1. MgZn4O5 (space group Immm): DFT-r2SCAN unit-cell parameter a 3.012 Å, cell parameter along the b axis 4.254 Å, c 15.04 Å
2. Hf2TiPd2Ni2As4 (space group Pm): PET-OMat-S (machine-learned potential) mean atomic volume 17 Å^3/atom
3. AlAu (0001) (space group No. 193), 9.5 Å film: optB88-vdW DOS near EF (about ±0.2 eV) 0.310 states/eV per atom
4. AuYSi (11-20) (space group No. 186), 6.4 Å film: r2SCAN+D3(BJ)-ATM+SOC workfunction 4.3 eV
5. Gd3Au3Bi4 (space group I-43d), Sn substituting for Bi, 1 in 16: DFT-PBEsol unit-cell parameter a 10.05 Å, doped-site bond distance d_avg, averaged over the 3 nearest neighbours 2.742 Å, atomic volume change ΔΩ/Ω0 -0.323 %
6. Al2NiNb (space group No. 123), Cd at the Al position, 1 in 16: DFT-PBEsol substitution energy E_sub 1.3 eV
7. Al6PAs3Sb2 (space group No. 6), neutral Li interstitial defect, 24-atom cell, from the pure elements: DFT-PBEsol energy of formation 0.1 eV
8. Ga4Ag2PdBa (space group No. 166), Li at the Pd position, 1 in 4: DFT-HSE06 DOS near EF (about ±0.4 eV) 0.332 states/eV per atom
9. MnAgBr3 (space group No. 12), Hg at the Ag position, 25% Hg: DFT-PBEsol unit-cell parameter a 6.924 Å, cell parameter along the b axis 12.06 Å, c 6.827 Å, doped-site bond distance d_avg, averaged over the 3 nearest neighbours 2.809 Å, atomic volume change ΔΩ/Ω0 2.710 %
10. HfTiMoNi (space group F-43m), (110) surface, 8.8 Å film: DFT-HSE06 workfunction 4.3 eV
11. MnFe2PdNi2 (space group P4/mmm), (110) surface, 3.7 Å film: DFT-PBEsol DOS near EF (about ±0.2 eV) 0.962 states/eV per atom, maximum site-projected spin moment 3.680 μB
12. PdRb2Cl3I (space group No. 38), neutral vacant Cl site (site 1 of 2), 28-atom cell, from the pure elements: DFT-PBEsol energy of formation 2.5 eV